crystal	space group	functional	remark	formation energy [eV per atom]
orthorhombic Ag3Cu3Sn2	Pmm2	revTPSS	doubtful: it includes the strain energy of another functional's geometry	-0.01